Calculated properties

- rhombohedral Ge3 Sn1(10-10) (R-3), 9.0 Å thick layer: r2SCAN+rVV10 (remark: doubtful: it includes the strain energy of another functional's geometry) surface energy 0.75 J/m²
- tetragonal Ag1 Mg4 Sc3(110) (P4/mmm), 4.9 Å thick layer: DFT (r2SCAN) surface energy 1.04 J/m²
- rhombohedral Ca1 In2 Pd4 Sn1 (R-3m): DFT (PBEsol) formation energy per atom -0.60 eV per atom
- Hg3ZnS4 (Cm), (010) surface, 8.1 Å film: hybrid DFT (HSE06) theoretical energy band gap 1.87 eV